NiP2 (Pnnm) was studied in vdW-DF3-opt2 (remark: doubtful: it includes the strain energy of another functional's geometry), where its E − E_pyrite equals 3.92 meV/atom.